DFT results

PBE0-D3(BJ)//ωB97X-D3(BJ) predicts that the gas-phase dissociative ionization e⁻ + Cu(nacnac)(OH2) → Cu(nacnac) + H2O⁺ + 2 e⁻ (nacnac: N,N'-dimethyl-2,4-pentanediiminato) (remark: not checked against measurements) has a thermochemical onset at 0 K of 12.70 eV. r2SCAN-D4//ωB97X-D3(BJ) predicts that the gas-phase dissociative electron attachment e⁻ + Ti(OMe)4(OMe2) → Ti(OMe)4⁻ + Me2O (remark: not checked against measurements) has a thermochemical onset at 0 K of 0.33 eV. PBE0-D3(BJ)//ωB97X-D3(BJ) gives the Co(SiH$_{3}$)(CO)$_{3}$⁻ (rearranged structure) + CO product channel of electron attachment to Co(SiH$_{3}$)(CO)$_{4}$ in the gas phase (remark: not checked against measurements; the double hybrid and the other functionals disagree) a thermochemical onset at 0 K of -0.64 eV. r2SCAN-D4//ωB97X-D3(BJ) gives the gas-phase dissociative electron attachment e⁻ + GaMe2(iPr-amd) → GaMe2⁻ + iPr-amd (iPr-amd: N,N'-diisopropylacetamidinato) (remark: not checked against measurements) a thermochemical onset at 0 K of 3.20 eV. ωB97M-V//ωB97X-D3(BJ) gives the gas-phase dissociative electron attachment e⁻ + VCl3(NEt2) → VCl2(NEt2) + Cl⁻ (remark: not checked against measurements; a structure keeps a stray imaginary mode) a thermochemical onset at 0 K of -0.45 eV. PBE0-D3(BJ)//ωB97X-D3(BJ) predicts that the gas-phase dissociative ionization e⁻ + WCl5(NMe3) → WCl5⁺ + NMe3 + 2 e⁻ (remark: not checked against measurements) has a thermochemical onset at 0 K of 9.58 eV. PBE0-D3(BJ)//ωB97X-D3(BJ) gives the gas-phase ion-pair formation e⁻ + PdCpH → PdCp⁺ + H⁻ + e⁻ (remark: not checked against measurements) a thermochemical onset at 0 K of 8.63 eV. PBE0-D3(BJ)//ωB97X-D3(BJ) predicts that the gas-phase dissociative electron attachment e⁻ + Ti(NCO)(NMe2)3 → Ti(NCO)(NMe2)2⁻ + NMe2 (remark: not checked against measurements) has a thermochemical onset at 0 K of 2.60 eV. PBE0-D3(BJ)//ωB97X-D3(BJ) predicts that the gas-phase dissociative ionization e⁻ + V(NtBu)F3 → V(NtBu)F2 + F⁺ + 2 e⁻ (remark: not checked against measurements; the double hybrid and the other functionals disagree) has a thermochemical onset at 0 K of 22.36 eV. r2SCAN-D4//ωB97X-D3(BJ) gives the gas-phase ion-pair formation e⁻ + Mg(OH)(Me-amd) → Mg(OH)⁺ + Me-amd⁻ + e⁻ (Me-amd: N,N'-dimethylacetamidinato) (remark: not checked against measurements) a thermochemical onset at 0 K of 9.99 eV. B2GP-PLYP-D3(BJ)//ωB97X-D3(BJ) gives the gas-phase dissociative electron attachment e⁻ + Ru(CO)3(NCMe) → Ru(CO)2(NCMe)⁻ + CO (NCMe: acetonitrile) (remark: not checked against measurements) a thermochemical onset at 0 K of 0.37 eV. PBE0-D3(BJ)//ωB97X-D3(BJ) gives the gas-phase dissociative electron attachment e⁻ + LaCl3(CO) → LaCl2(CO)⁻ + Cl (remark: not checked against measurements) a thermochemical onset at 0 K of 3.46 eV.